{"compound": "amorphous 4:2:3 indium-gallium-zinc oxide", "system": "O atom (neighbours Ga at 1.87 Å (which has 4 O), Ga at 1.88 Å (2 O), Zn at 1.98 Å (4 O); 2.81 Å from the defect) at an O vacancy with one H 2.8 Å away (charge 0; as H on metal; the missing O was bonded to 2 In and 1 Ga; the metals nearest to the vacant site are Ga at 1.8 Å, Ga at 2.3 Å, In at 2.4 Å, Zn at 2.5 Å and In at 2.9 Å)", "method": "HSE06 on r2SCAN geometries", "remark": "not checked against measurements; a learned potential made the glass; it may ionize in a larger cell; this form is never the stable one in HSE06", "isotropic ¹⁷O hyperfine coupling [MHz]": -55.6, "principal ¹⁷O hyperfine value (smallest in size) [MHz]": -46.4, "principal ¹⁷O hyperfine value (middle in size) [MHz]": -47.0, "principal ¹⁷O hyperfine value (largest in size) [MHz]": -73.4}
{"compound": "amorphous Ga-Zn-O with Ga:Zn = 2:1", "system": "Zn atom (bonded to 4 O; 3.93 Å from the defect) at interstitial H (charge +1; as a hydroxyl; nearest metals Ga at 2.3 Å, Zn at 2.6 Å, Zn at 2.6 Å, Ga at 3.0 Å and Zn at 3.3 Å)", "method": "DFT (r2SCAN)", "remark": "such values missed their lab check; a learned potential made the glass", "quadrupole coupling C_Q of ⁶⁷Zn [MHz]": 24.2, "field-gradient asymmetry η": 0.27}
{"compound": "tetragonal P42/nmc HfO2 with Ba substituting 6.25% of the cation sites and charge-compensating vacancies on 3.12% of the O sites", "system": "clamped to the polar phase's (111) plane at +2% biaxial strain, in its own lowest orientation, one quasi-random Hf30Ba2O62 cell", "method": "DFT (LDA)", "remark": "the same calculation in r2SCAN+rVV10 missed its lab check; the tetragonal cell is distorted, and is tetragonal only on average", "energy relative to the polar Pca21 film [meV per formula unit]": 8.3}
{"compound": "clean Ir(111) surface", "system": "Ir atom (bonded to 5 C, and to 3 Ir of the surface) of intact adsorbed (1,5-cyclooctadiene)(ethylcyclopentadienyl)iridium, coverage 0.63 per nm²", "method": "r2SCAN ΔSCF on r2SCAN+rVV10 geometries", "remark": "its lab check passed, but had no case like this; partly dissociated, with a bond stretched by over 18%; less sure for a transition metal in a compound", "core-level Ir 4f7/2 binding energy (from the Fermi level, calibrated to one measured line) [eV]": 60.83, "core-level Ir 4f7/2 binding-energy shift (relative to the substrate's own line) [eV]": 0.02, "initial-state part of the Ir 4f7/2 shift (relative to the substrate's own line) [eV]": -0.40, "final-state (screening) part of the Ir 4f7/2 shift (relative to the substrate's own line) [eV]": 0.42}
{"compound": "amorphous 5:1:6 indium-gallium-zinc oxide", "system": "Zn atom (bonded to 4 O; 3.11 Å from the defect) at interstitial H (charge -1; as H on metal; nearest metals Zn at 1.6 Å, In at 2.6 Å, Zn at 2.7 Å, Ga at 3.1 Å and Zn at 3.1 Å)", "method": "DFT (r2SCAN)", "remark": "such values missed their lab check; a learned potential made the glass; usually not the lowest form at this charge; includes a lasting rearrangement of the glass", "quadrupole coupling C_Q of ⁶⁷Zn [MHz]": 18.3, "field-gradient asymmetry η": 0.60}
{"compound": "decomposition of adsorbed Al(CH3)3 to adsorbed Al(CH3)2 and CH3 over Al/Rh-terminated RhAl(110) with 15.8 preadsorbed rhodium atoms per square nanometer", "system": "1.01 nm² cell", "method": "r2SCAN+rVV10//rev-vdW-DF2", "remark": "the same calculation in rev-vdW-DF2 missed its lab check on clean surfaces' barriers; only an estimate, as no saddle converged; further bonds break past the saddle", "energy of the transition state relative to the gas-phase reactant [eV]": -2.68}
{"compound": "aqueous oxidation of the Si-As bond of SiH2(OH)-AsH2 (a cluster model of arsenic-doped silicon) by H2SO5", "system": "3 further explicit waters, etchant at 1 mol/L, its parts already together, multistep oxidation", "method": "ωB97M-V/C-PCM//B3LYP-D4", "remark": "this method missed its lab check; B3LYP-D4 and ωB97M-V disagree, so the saddle may be misplaced", "Gibbs energy barrier at 25 °C (largest rise from the reactants or any minimum reached first) [kJ/mol]": 92.4, "log10 of the Eyring rate per bond in s⁻¹ (25 °C, 1 mol/L of preassociated etchant)": -3.4}
{"compound": "V-substituted SiGe (F-43m, 1.56% V occupancy on the Si site, 3.7×10²⁰ cm⁻³)", "system": "ordered alloy, periodic array of neutral dopants, at the undoped r2SCAN lattice, no spin-orbit coupling", "method": "TASK on r2SCAN geometries", "remark": "the same calculation in HSE06 missed its lab check", "optical effective mass (undoped host with as many holes in rigid bands) [m_e]": 0.273, "unscreened plasma energy (undoped host with as many holes in rigid bands) [eV]": 1.36}
{"compound": "Si0.5Ge0.5(100)-(2×1), with one H on each dimer atom, then modified (H replaced by F: 6.5 per nm²)", "system": "recoil ejection of F from the surface, kick along the outward normal to the F atom, which has 1 F-Si bond to the surface and is outermost, 1.22 nm² cell at 0 K, one trajectory after a recoil of 4.745 eV, the departing fragment being the kicked atoms with any ligands that hung on them, less any that have broken away", "method": "r2SCAN molecular dynamics", "remark": "may be off, as the trajectory didn't conserve energy well", "greatest force pulling the departing fragment back [eV/Å]": 4.58, "rise of the departing fragment at the greatest force [Å]": 1.29}
{"compound": "4H-SiC(0001) with one H on each top Si atom, after adsorbing 3.1 HCl per nm²", "system": "removal of one surface atom as SiCl(g), 0.98 nm² cell", "method": "HSE06//r2SCAN+rVV10", "remark": "not checked against measurements; a rebuilt layer, which a real surface needn't reach; an upper bound; on the hexagonally stacked one of this polytype's two terraces", "removal energy (at the easiest site found, with any ligands taken from the surface) [eV]": 8.65}
{"compound": "Ga2O3 with an amorphous structure", "system": "Ga atom (bonded to 4 O; 3.32 Å from the defect) at an O vacancy holding one H (charge +1; as H on metal; the missing O was bonded to 3 Ga; nearest metals Ga at 1.8 Å, Ga at 2.1 Å, Ga at 2.4 Å, Ga at 3.2 Å and Ga at 3.5 Å)", "method": "LAK on r2SCAN geometries", "remark": "such values missed their lab check; a learned potential made the glass", "quadrupole coupling C_Q of ⁷¹Ga [MHz]": -7.6}
{"compound": "reconstructed amorphous Al2O3 with F", "system": "recoil ejection of Al from the surface, kick along the outward normal to the Al atom, which has 3 Al-O and 1 Al-F bonds to the surface and lies 2.74 Å below the highest atom, 1.11 nm² cell at 0 K", "method": "PBEsol on r2SCAN geometries", "remark": "not checked against measurements; a learned potential made the glass", "frozen-atom removal energy (to take neutral Al far away with every atom frozen) [eV]": 17.05}
{"compound": "defective CaTiO3 in the perovskite structure with 1 O vacancy and 1 Ti-site Zn per 8 f.u.", "system": "lowest arrangement found, stress-free, space group P1, pseudocubic axes a ≤ b ≤ c, single domain at 0 K and fixed strain", "method": "r2SCAN+rVV10 with PBEsol's Born charges and ε∞", "remark": "this method missed its lab check; the cell is polar, so this may be a frozen ferroelectric's response; r2SCAN+rVV10 overestimates undoped CaTiO3's permittivity", "lowest principal static permittivity": 104, "middle principal static permittivity": 124, "highest principal static permittivity": 135}
{"compound": "monoclinic zirconia", "space_group": "#14", "system": "N–Ga complex (N_O–Ga_Zr), charge +3, spin 1/2, on the O site with 3 Zr at a mean 2.09 Å, about C1 symmetry, nucleus: Zr with 7 O at 2.03 to 2.43 Å, 3.44 Å from the atom with the most spin", "method": "hybrid DFT (HSE06)", "quadrupole coupling eQVzz/h of ⁹¹Zr [MHz]": -44.3, "field-gradient asymmetry η": 0.50, "net spin on the atom (in its Voronoi cell) [electrons]": 0.005, "net s spin on the atom (in its PAW sphere) [electrons]": 0.001, "net p spin on the atom (in its PAW sphere) [electrons]": 0.001, "net d spin on the atom (in its PAW sphere) [electrons]": 0.002}
{"compound": "bare Al(111) surface", "system": "ordered monolayer of the carboxylic acid C12H24O3 (R-COOH → RCOO* + ½ H2, R = 11-hydroxyundecyl), 3.63 molecules per nm², 1 per cell", "method": "rev-vdW-DF2", "number of gauche bonds in the tails [per cell]": 0, "mean number of bonds to the surface [per molecule]": 2, "mean bond length from the molecule's O to the surface's Al [Å]": 1.92}
{"compound": "CH3CH(CH3)OH adsorbed on Mo(110) precovered with 2.3 (EtCp) per nm²", "system": "1.75 nm² cell", "method": "rev-vdW-DF2", "shortest bond from adsorbate O to surface Mo [Å]": 2.29, "C-C bond length within the adsorbate [Å]": 1.52, "C-O bond length within the adsorbate [Å]": 1.46}